Simulation summary

Crystal & Space group & Method & Remark & Result \\
\hline
CuAl3Co6W2 & I4mm & PBEsol & - & bulk modulus B_0 230 GPa \\
ordered PbSnS1.5Te0.5 & Cm & LDA & - & V/N 25.6 Å³ per atom \\
Ag2CaSnS4 & I-42m & PBEsol & doubtful & average ε_∞ 6.819; isotropically averaged refractive index n(λ → ∞) 2.611 \\
ZrLa2N3 & P-3m1 & PBEsol & - & ΔH_f -1.54 eV/atom \\